Within r2SCAN+rVV10, C8H10N4OS2 [#4] is found to have an elastic constant (C11) of 16.3 GPa, an elastic constant (C12) of 9.0 GPa, an elastic constant (C13) of 10.4 GPa, an elastic constant (C22) of 19.6 GPa, an elastic constant (C23) of 10.7 GPa and an elastic constant (C33) of 31.2 GPa.

AlNb(PO4)2(SO4) [#9] was studied in DFT (r2SCAN), where its electrons per atom (filled shells, Al 3p) equals 0.8, its band centre from the valence band top (filled shells, Al 3p) equals -6.15 eV, its electrons per atom (filled shells, Nb 4d) equals 2.6, its band centre from the valence band top (filled shells, Nb 4d) equals -4.98 eV, its electrons per atom (filled shells, P 3p) equals 1.0 and its band centre from the valence band top (filled shells, P 3p) equals -5.27 eV.